Computed values

Calculations on H-saturated Si(110) (one H bonded to each top Si atom) after 3.2 HCl per nm² have been adsorbed (1.25 nm² surface cell) with RPBE//r²SCAN+rVV10 (remark: a rebuilt layer, which a real surface needn't reach; r2SCAN+rVV10 missed its lab check on level shifts) yield a change in vacuum level on surface modification, aligned to the potential in the slab interior of 0.46 eV.
Calculations on AlN(10-10), with one OH on each top Al and one H on each top N, after replacing 6.5 OH per nm² by Cl (0.93 nm² cell) with rev-vdW-DF2//r²SCAN+rVV10 (remark: the starting surface has a lower form) yield a change in vacuum level on surface modification, aligned to the potential in the slab interior of 1.50 eV.
Calculations on initially bare rutile-phase TiO2(110) with O replaced by Cl (2 Cl per O) at an areal density of 0.9 O nm⁻² (1.15 nm² surface cell) with r²SCAN+rVV10 (remark: a rebuilt layer, which a real surface needn't reach; sensitive to the slab's thickness) yield a change in vacuum level on surface modification, aligned to the potential in the slab interior of 0.41 eV.
With r²SCAN+rVV10, we obtain for the hydroxylated (0001) surface of wurtzite ZnO, bearing 5.6 bridging OH per nm², after uptake of 5.5 HCl per nm² (1.08 nm² surface cell) (remark: a rebuilt layer, which a real surface needn't reach; the polar slab has an unscreened field) a change in vacuum level on surface modification, aligned to the potential in the slab interior of 2.87 eV.
Calculations on initially bare α-Al2O3(0001), after adsorbing 15.3 HCl per nm² (1.37 nm² cell) with HSE06//r²SCAN+rVV10 (remark: a rebuilt layer, which a real surface needn't reach) yield a change in vacuum level on surface modification, aligned to the potential in the slab interior of 2.93 eV.
With HSE06//r²SCAN+rVV10, we obtain for bixbyite-type In2O3(111) with 3.4 HCl per nm² adsorbed on the clean surface (1.78 nm² surface cell) a change in vacuum level on surface modification, aligned to the potential in the slab interior of 0.61 eV.
With RPBE//r²SCAN+rVV10, we obtain for monolayer MoS2, after adsorbing 2.9 Cl per nm² (1.40 nm² cell) (remark: a rebuilt layer, which a real surface needn't reach; this coverage is unstable against its neighbours, or a lower structure was missed) a change in vacuum level on surface modification, aligned to the potential in the slab interior of 0.38 eV.
Calculations on OH/H2O-terminated GaN(0001) (3:1, one ligand on every top Ga) after OH-to-Br exchange at 5.7 sites/nm² (1.05 nm² surface cell) with HSE06//r²SCAN+rVV10 (remark: a rebuilt layer, which a real surface needn't reach; the polar slab has an unscreened field; the starting surface has a lower form) yield a change in vacuum level on surface modification, aligned to the potential in the slab interior of 0.73 eV.
With HSE06//r²SCAN+rVV10, we obtain for α-cristobalite SiO2(101) with 4.9 single silanols per nm², after replacing 4.9 OH per nm² by Cl (1.63 nm² surface cell) a change in vacuum level on surface modification, aligned to the potential in the slab interior of 0.60 eV.
Calculations on the hydroxylated MgO(111) surface (13.1 bridging OH per nm²) after substitution of 3.3 OH per nm² with Cl (0.92 nm² surface cell) with RPBE//r²SCAN+rVV10 yield a change in vacuum level on surface modification, aligned to the potential in the slab interior of 2.19 eV.
Calculations on initially bare β-Si3N4(10-10), after replacing 2 N by 3 O at 6.0 places per nm² (1.32 nm² cell) with r²SCAN+rVV10 (remark: the slab may be too thin) yield a change in vacuum level on surface modification, aligned to the potential in the slab interior of -0.60 eV.
With rev-vdW-DF2//r²SCAN+rVV10, we obtain for Ge(111) with top-site H termination (one H per top Ge atom) and 0.8 I per nm² substituted for H (1.25 nm² surface cell) (remark: r2SCAN+rVV10 missed its lab check on level shifts) a change in vacuum level on surface modification, aligned to the potential in the slab interior of 0.25 eV.
Calculations on amorphous HfO2 with 2.5 HCl nm⁻² adsorbed on the clean surface (1.20 nm² surface cell) with RPBE//r²SCAN+rVV10 (remark: a rebuilt layer, which a real surface needn't reach; one patch of a glass that a learned potential made) yield a change in vacuum level on surface modification, aligned to the potential in the slab interior of 0.02 eV.
Calculations on hydroxylated monoclinic ZrO2(-111), with 4.5 bridging OH per nm², after replacing 4.5 OH per nm² by Cl (1.33 nm² surface cell) with r²SCAN+rVV10 yield a change in vacuum level on surface modification, aligned to the potential in the slab interior of 1.58 eV.
Calculations on Si0.5Ge0.5(100)-(2×1) with one H per dimer atom, after Cl substitution of 3.3 H per nm² (1.23 nm² surface cell) with r²SCAN+rVV10 (remark: one random arrangement of the alloy; this method missed its lab check on level shifts) yield a change in vacuum level on surface modification, aligned to the potential in the slab interior of 0.65 eV.
Calculations on H/InP(110) with 2.7 H atoms nm⁻² adsorbed on the originally clean surface (1.47 nm² surface cell) with rev-vdW-DF2//r²SCAN+rVV10 (remark: r2SCAN+rVV10 missed its lab check on level shifts) yield a change in vacuum level on surface modification, aligned to the potential in the slab interior of -0.06 eV.
Calculations on amorphous InGaZnO4 with OH (rearranged, 0.9 HCl adsorbed per nm²) (1.16 nm² surface cell) with RPBE//r²SCAN+rVV10 (remark: a rebuilt layer, which a real surface needn't reach; one patch of a glass that a learned potential made) yield a change in vacuum level on surface modification, aligned to the potential in the slab interior of 0.46 eV.
With r²SCAN+rVV10, we obtain for the initially clean α-MoO3(010) surface after adsorption of 10.8 HF molecules per nm² (1.29 nm² surface cell) (remark: a rebuilt layer, which a real surface needn't reach; the slab may be too thin) a change in vacuum level on surface modification, aligned to the potential in the slab interior of -0.59 eV.
With HSE06//r²SCAN+rVV10, we obtain for initially bare NiO(100), after replacing 0.7 O per nm² by 2 Cl each (1.38 nm² surface cell) a change in vacuum level on surface modification, aligned to the potential in the slab interior of 0.85 eV.
Calculations on Cl/GaAs(110) with 13.3 Cl atoms nm⁻² adsorbed on the originally clean surface (1.35 nm² surface cell) with HSE06//r²SCAN+rVV10 (remark: a rebuilt layer, which a real surface needn't reach; r2SCAN+rVV10 missed its lab check on level shifts) yield a change in vacuum level on surface modification, aligned to the potential in the slab interior of 2.04 eV.
Calculations on surface-hydroxylated hexagonal La2O3(0001) with a rearranged, OH-bearing structure, after adsorption of 5.0 × 10¹⁴ HF molecules/cm² (1.20 nm² surface cell) with rev-vdW-DF2//r²SCAN+rVV10 (remark: a rebuilt layer, which a real surface needn't reach) yield a change in vacuum level on surface modification, aligned to the potential in the slab interior of 0.70 eV.